Calculated properties

Q: What does HISS give for the (11$\bar{2}$0) face of trigonal KNaPH (P3m1) (9.9 Å film)?
A: The calculated E$_{g}$^dir is 1.877 eV.

Task: estimate the DFT (PBEsol) result for Li incorporated on the Zn sublattice (Li$_\text{Zn}$) in orthorhombic CaZnHf$_{2}$N$_{4}$ (Cmcm) (1 in 4).
Answer: substitution energy -0.26 eV

Task: estimate the DFT (PBEsol) result for the (0 0 1) face of monoclinic Ti$_{2}$RhS$_{4}$ (C2/m) (10.4 Å film).
Answer: work function 5.06 eV

Task: estimate the hybrid DFT (HSE06) result for the (1 0 0) face of monoclinic TaIrO$_{4}$ (C2/m) (11.9 Å film).
Answer: VBM depth below vacuum 7.30 eV

Task: estimate the mTASK result for a neutral Li-on-Cr antisite in NaLi2CrO4 (I-42m) (32-atom cell).
Answer: net magnetic moment of the simulation cell (spin only) 2.945 μB and maximum local spin moment 0.887 μB

Task: estimate the DFT (LDA) result for a neutral missing Bi atom (v$_\text{Bi}$) in tetragonal La$_{3}$Sn$_{4}$Bi (I4/mcm) (32-atom cell).
Answer: electronic density of states near the Fermi level (within about 0.4 eV) 0.567 states/eV per atom

Q: What does rVV10 give for a sheet of Pt2SSe3 (Pm) (1 layer)?
A: The formation energy is -0.25 eV/atom.

Task: estimate the DFT (r2SCAN) result for the (11-20) surface of Ti4N3 (R-3m) (4.5 Å film).
Answer: electronic density of states near the Fermi level (within about 0.2 eV) 0.632 states/eV per atom

Q: What does HISS give for cubic Rb$_{2}$MnHgCl$_{6}$ (Fm$\bar{3}$m) (remark: not the ground state; doubtful)?
A: The directionally averaged hole effective mass (harmonic mean) is 0.492 mₑ.

Q: What does DFT (PBEsol) give for monoclinic Cr$_{2}$Pd$_{3}$Pt$_{5}$ (Pm) (remark: not the ground state)?
A: The mixing energy relative to CrPd$_{4}$ and CrPt$_{4}$ in the I4/m structure is -11.39 meV/atom, the Poisson's ratio (Voigt–Reuss–Hill average) is 0.291, the longitudinal wave velocity of the polycrystalline aggregate is 4.308 km s⁻¹, the speed of sound (shear waves, polycrystal) is 2.338 km s⁻¹ and the Debye temperature derived from elastic moduli is 319.5 K.

Task: estimate the r²SCAN+SOC result for the (1 0 0) face of tetragonal CaRuIrSi$_{2}$ (I$\bar{4}$m2) (6.2 Å film).
Answer: electronic density of states near the Fermi level (within about 0.2 eV) 0.584 states/eV per atom

Q: What does DFT (LDA) give for orthorhombic CrAlSe$_{3}$ (Cmc2$_{1}$)?
A: The calculated widest band gap in the vicinity of the Fermi level is 0.469 eV and the calculated electronic gap between occupied and empty levels is 0.469 eV.

Task: estimate the DFT (PBEsol) result for the (1 0 0) face of orthorhombic EuFeO$_{3}$ (Pnma) (5.3 Å film) (remark: not the ground state).
Answer: γ$_{surf}$ 0.97 J m⁻²

Q: What does DFT (PBEsol) give for the (100) surface of NbNiSi (P4/nmm) (5.3 Å film)?
A: The electronic density of states near the Fermi level (within about 0.2 eV) is 1.040 states/eV per atom.

Q: What does DFT (PBEsol) give for a neutral Cu-on-Ni antisite in NiCuAl3 (R3m) (35-atom cell)?
A: The electronic density of states near the Fermi level (within about 0.4 eV) is 0.355 states/eV per atom.

Task: estimate the SCAN result for trigonal Sn$_{5}$Ge$_{3}$Si$_{4}$ (P3m1) (remark: doubtful: it includes the strain energy of another functional's geometry).
Answer: formation energy 0.17 eV/atom